DFT results

compound & system & theory & remark & principal ¹¹⁵In hyperfine value (smallest in size) [MHz] & principal ¹¹⁵In hyperfine value (middle in size) [MHz] & principal ¹¹⁵In hyperfine value (largest in size) [MHz] \\
\hline
cubic diindium trioxide & nitrogen dopant on an oxygen site paired with a zinc dopant on an indium site, charge -1, spin 1/2, on the In site with 6 O at a mean 2.19 Å, about C1 symmetry, nucleus: In with 1 N at 2.16 Å and 5 O at 2.18 to 2.24 Å, 2.16 Å from the atom with the most spin & HSE06 & the isotropic part lacks core polarization & -191 & -196 & -204 \\